Within r2SCAN+rVV10, the band of the symmetric C-H stretch of CH3 bonded to C (3 modes per cell) at the reacting site after the step O-H* + Hf(NEtMe)4 → O-Hf(NEtMe)3* + HNEtMe on α-cristobalite SiO2(101) surface with 4.9 single silanol groups per nm² (1.6 nm² cell) (remark: not checked against measurements; the product may have lower forms) is found to have an infrared intensity (per cell, field normal to the surface) of 4.9 km/mol.
An O atom (bonded to 1 In, 1 Ga and 2 Zn; 3.90 Å from the defect) at interstitial H (charge +1; as a hydroxyl; nearest metals Ga at 2.5 Å, Zn at 2.5 Å, Zn at 2.5 Å, Zn at 2.6 Å and Ga at 3.0 Å) in InGaZnO4 in the amorphous state was studied in r²SCAN (remark: such values missed their lab check; a learned potential made the glass), where its quadrupole coupling C_Q of ¹⁷O equals -2.63 MHz and its field-gradient asymmetry η equals 0.12.
Within r2SCAN+rVV10 on rescaled rev-vdW-DF2 geometries, the Ru(0001) slab with a single Ag-for-Ru substitution at 2.1 Å depth (remark: the same calculation in rev-vdW-DF2 missed its lab check on pure metals) is found to have a substitution energy (Ag taken from solid Ag, Ru returned to solid Ru) of 2.06 eV and a segregation energy (from the like site 4.2 Å deep, negative if this site is favored) of 0.30 eV.
Within PBEsol at r2SCAN's lattice, C on O's site next to Nb on Hf's site in monoclinic HfO2 (P21/c) (charge +3, at a 3-fold site of O, C1 symmetry) (remark: the structure may be metastable in r2SCAN) is found to have a mean distance from C to 2 O neighbours (for the defect's C) of 1.487 Å.
Ga on Si's site at the intrinsic stacking fault on (111) in cubic Si (No. 227) (charge 0, with its carrier, as in a heavily doped crystal) was studied in r2SCAN (VASP), where its relaxation volume (far from the fault) equals 2.5 Å³.